Within DLPNO-CCSD(T)/CBS//B3LYP-D4 plus ωB97M-V/SMD solvation, HCl-mediated Si–O bond scission in the SiO₂ model cluster Si(OH)₂F-OSiH₃ in water (3 additional explicit water molecules, 1 M preassociated etchant, direct pathway without adduct formation) (remark: this method missed its lab check) is found to have a Gibbs energy barrier at 25 °C (largest rise from the reactants or any minimum reached first) of 86.4 kJ/mol and a log10 of the Eyring rate per bond in s⁻¹ (25 °C, 1 mol/L of preassociated etchant) of -2.3.
Within PBE0-D3(BJ), the gas-phase reaction VCl3(OtBu) → VCl3 + OtBu is found to have a V-O distance to the leaving ligand in the reactant of 1.694 Å, a total Wiberg-Mayer bond order to the leaving ligand of 1.21, a relaxed force constant of the bond that breaks of 464 N/m, a Bader charge on the leaving ligand in the reactant of -0.37 e and an electronic dissociation energy to unrelaxed fragments of 370 kJ/mol.
Within DFT-r2SCAN, S replacing Mo at the (211) twin in C11b-structured MoSi₂ (substituted for Mo where the boundary is most open, one solute atom per 0.85 nm² of grain boundary) (remark: not checked against measurements) is found to have a segregation energy from a substitutional site in bulk MoSi2 (negative if bound) of -1.74 eV.
A Si interstitial defect in wurtzite cadmium sulfide was studied in DD-RSH-CAM (remark: a lower state may be missing; this method missed its lab check), where its transition level above valence band (+2/0) equals 2.32 eV and its transition level below conduction band (+2/0) equals 0.49 eV.
Within DFT (LDA), wurtzite ZnO co-doped with Li (16.7% of cation sites) and In (16.7% of cation sites) (0 GPa, Zn₃₂Li₈In₈O₄₈ quasirandom supercell, single configuration) (remark: not checked against measurements; the gap is narrow, which makes responses unsure) is found to have an electromechanical coupling kt² of 21.2 %.
Within r2SCAN + Landauer transport, Co at the interface of a Σ13 (431)[1̄11] symmetric tilt bicrystal of fcc Cu (sitting substitutionally on Cu positions, solute excess counted as 1.02 solute atoms per nm²) (remark: this method missed its lab check on pure metals' clean boundaries; the functionals differ widely on the added resistance; what a magnetic solute adds depends strongly on the functional; may not be converged) is found to have a specific resistance added to the clean boundary's of 0.020 fΩ m², a specific resistance of 0.162 fΩ m², a mean electron reflection probability of 15.8 % and a Landauer conductance per area of 0.9742 ×10¹⁵ S/m².
A full inhibitor layer of diethyl disulfide (bound by Et2S2 → 2 C2H5S*) on bare (0001) face of ruthenium (1.57 nm² supercell, coverage of 2.5 molecules/nm²) was studied in r2SCAN+rVV10, where its diameter of the widest opening once the most weakly held molecule is removed equals 5.0 Å, its fraction of the surface covered by the molecules' van der Waals spheres equals 0.94, its diameter of the widest opening equals 1.0 Å and its mean height of the molecules' top atoms above the surface equals 5.0 Å.
Within PBEsol (partly with r2SCAN force constants) + T-matrix and Boltzmann transport, Co substituting for Si in 4H-silicon carbide [P6₃mc] (4H, hexagonal silicon site, +1 charge state, defect density 1e20 cm⁻³, electron-phonon scattering neglected) (remark: the same calculation in r2SCAN missed its lab check on dopants that give free carriers; the defect's scattering is probably a little low; from a small supercell, whose images affect the defect strongly) is found to have a mean phonon-defect scattering rate (2 THz) of 0.19 ns⁻¹, a mean phonon-defect scattering rate (3 THz) of 1.1 ns⁻¹, a mean phonon-defect scattering rate (4 THz) of 5.3 ns⁻¹, a mean phonon-defect scattering rate (6 THz) of 170 ns⁻¹, a mean phonon-defect scattering rate (8 THz) of 97 ns⁻¹ and a mean phonon-defect scattering rate (12 THz) of 86 ns⁻¹.
gas-phase GeF(NH₂) fragmentation yielding GeF and NH₂ was studied in PBE0-D3(BJ)//ωB97X-D3(BJ) (remark: not checked against measurements), where its bond dissociation energy at 0 K equals 3.79 eV.
An O atom (bonded to 1 Ga and 3 Zn at 1.90 to 2.08 Å) in non-crystalline In–Ga–Zn oxide with [In]:[Ga]:[Zn] = 2:1:2 (pristine, quenched model 1) was studied in HSE06 on r2SCAN geometries (remark: such values missed their lab check; a learned potential made the glass), where its quadrupole coupling C_Q of ¹⁷O equals -2.63 MHz.
A B atom (in B2H6; bonded to 3 H, and to Si and Ti of the surface) of reacted B2H6 (rearranged) on bare C54-TiSi2(001) (coverage 0.64 per nm²) was studied in r2SCAN ΔSCF on r2SCAN+rVV10 geometries (remark: not checked against measurements; the thin slab distorts; the surface is metastable, as it has a lower form; other products may be lower), where its core-level B 1s binding-energy shift (relative to B bonded to 4 H and B in gaseous B2H6, after adding the adsorbate-free surface's work function) equals -4.25 eV, its initial-state part of the B 1s shift (relative to B bonded to 4 H and B in gaseous B2H6, after adding the adsorbate-free surface's work function) equals -0.65 eV and its final-state (screening) part of the B 1s shift (relative to B bonded to 4 H and B in gaseous B2H6, after adding the adsorbate-free surface's work function) equals -3.60 eV.
Within HSE06-D3(BJ)//r2SCAN+rVV10, the reaction O-[C3H9Si]* + MoO2Cl2 → O-MoO2Cl* + [C3H9Si]Cl at a full inhibitor layer of (dimethylamino)trimethylsilane (bound by SiMe3(NMe2) + H* → SiC3H9* + C2H7N; 3.0 per nm²) on hydroxylated m-ZrO₂(1̄11) surface (4.5 bridging OH/nm²) (surface cell area 1.33 nm²) (remark: not checked against measurements; the top may be a constrained point on the way into the layer) is found to have a transition-state energy (relative to the separated reactants) of 0.44 eV.